- AgAl2CuTe4 (I-4, #82), magnesium-for-aluminum substitution (Mg_{Al}), Wyckoff position 2d (0, 0.5, 0.75): r2SCAN+rVV10 with HSE06 band edges acceptor level (0/-) above Ev 0.08 eV, acceptor level (0/-) below Ec 2.04 eV
- antifluorite Rb2O (Fm-3m), (331) surface, ending in Rb over O, from the bulk band edges: r2SCAN+rVV10 conduction band minimum below the vacuum level 0.30 eV
- CaCuO2 (Cmmm), (111) surface, ending in half a plane of O over O and CaCu, from the bulk band edges: r2SCAN meta-GGA ionization potential (IP) 5.11 eV
- ordered Ge0.75Si0.25 (P-4m2, #115), (101) facet, outermost layer GeSi, subsurface 2 Ge and, on the other side, outermost layer 2 Ge, subsurface GeSi: r2SCAN meta-GGA γ_avg 1.29 J/m², average isotropic surface stress (positive = tensile) 0.6 N/m
- Mg3TeO6 (R3), Cl on O's site, site 9b at 0.05 0.37 0.28: r2SCAN with HSE06 band edges ZPL (h⁺ capture at q = 0) 4.02 eV, Franck-Condon shift dFC for capture of a hole by a center of charge 0 1.44 eV, average vibrational quantum for hole capture by a center of charge 0 65 meV, lower-bound Huang-Rhys factor for capture of a hole by the defect with charge 0 22.1, classical nonradiative hole-trapping barrier (defect charge 0 before capture) 1.16 eV, luminescence peak if a centre of charge 0 captures a hole radiatively 2.58 eV
- tetragonal O3SrZr (I4/mcm, #140), iron-for-zirconium substitution (Fe_{Zr}): r2SCAN with HSE06 band edges (remark: further charges may be stable; The perfect crystal gains by a distortion that a defect or a carrier set off in another calculation, so it is probably unstable at 0 K, and these numbers are for the undistorted form) N_unpaired (q = +2) 4, N_unpaired (q = +1) 3, N_unpaired (q = 0) 4, N_unpaired (q = -1) 5, N_unpaired (q = -2) 4
- Hg2(H4TeO6)(H6TeO6)·2H2O (P-1, #2), (-111) facet, outermost layer H, subsurface H, O and H2O2, from the bulk band edges: r2SCAN+rVV10 conduction band minimum below the vacuum level 3.49 eV
- BaF4Ni (Cmc21, #36), (010) facet, outermost layer F, subsurface F and Ba, from the bulk band edges: HSE06 hybrid DFT conduction band minimum below the vacuum level 2.08 eV
- La2CuGaSe5 (Cmc21), F on Se's site, site 4a at 0 0.31 0.34, in the growth that favours it most: r2SCAN+rVV10 with HSE06 band edges ΔEf(q = +1) with the Fermi energy at the VBM 0.52 eV, ΔEf(q = 0) with the Fermi energy at the VBM 1.86 eV, ΔEf(q = -1) with the Fermi energy at the VBM 2.97 eV
- P2S6SbTl (P21, #4), oxygen-for-sulfur substitution (O_{S}), 2a position (0.33, 0.42, 0.0), optimal growth conditions for forming this defect: r2SCAN+rVV10 with HSE06 band edges (remark: further charges may be stable) formation energy with the Fermi level at midgap 0.43 eV
- As14Ba3 (P21/c, #14), carbon-for-arsenic substitution (C_{As}), atomic position 4e: 0.29, 0.5, 0.19: HSE06 hybrid DFT transition level (3+/+) above Ev 0.17 eV, transition level (3+/+) below Ec 1.59 eV, transition level (+/-) above Ev 0.66 eV, transition level (+/-) below Ec 1.09 eV
- Y2O3 (Ia-3), Au migration by the interstitial mechanism, bixbyite, charge -1: HSE06 hybrid DFT Em (3D) 1.66 eV
- CuCrP2S6 (P21/c), (001) surface, ending in 6 S over Cu, from the bulk band edges: HSE06 hybrid DFT conduction band minimum below the vacuum level 4.42 eV
- BiO4Y (C2/c, #15), (110) facet, outermost layer O, subsurface Y, from the bulk band edges: HSE06 hybrid DFT conduction band minimum below the vacuum level 4.33 eV
- La2O3, Cl migration by the interstitial mechanism, hexagonal, charge -1: RPA+ on HSE06's orbitals (remark: In r2SCAN a form with the displaced host atom further from the guest, or the host further rearranged, lies up to 0.4 eV below the lowest compact form; this method missed its lab check) migration barrier in the (0 0 1) plane 1.11 eV
- Al2B2CaO7 (R-3c, #167), neutral boron vacancy (V_{B}), B-rich regime: r2SCAN meta-GGA energy of formation 10.71 eV